DFT results

vdW-DF-C09 gives tetragonal ScHfSb (P4/nmm) a density of states within about 0.4 eV of the Fermi level of 0.809 states/eV per atom.

BEEF-vdW gives monoclinic Ba$_{3}$Ga$_{4}$Si$_{2}$ (C2/m) a density of states within about 0.4 eV of the Fermi level of 0.483 states/eV per atom.

LDA gives Ge substituting for Si in Nb3Si2 (P4/mbm) (1 in 12) a density of states within about 0.4 eV of the Fermi level of 0.603 states/eV per atom.

HSE gives monoclinic Pd$_{2}$AsSe (P2$_{1}$/c) a density of states within about 0.4 eV of the Fermi level of 0.366 states/eV per atom.